three-coordinated O vacancy next to the Ti dopant in the polar phase of HfO2 (Δμ(O) = −2 eV)
functional: VASP (HSE06 single points, Freysoldt)
optical depth of the first electron: 3.84 eV
binding energy: 0.463 eV

Ti-doped ZrO2 (isolated dopant, Δμ(O) = −3 eV)
functional: HSE06
optical depth of the first electron: 2.53 eV
binding energy: 0.000 eV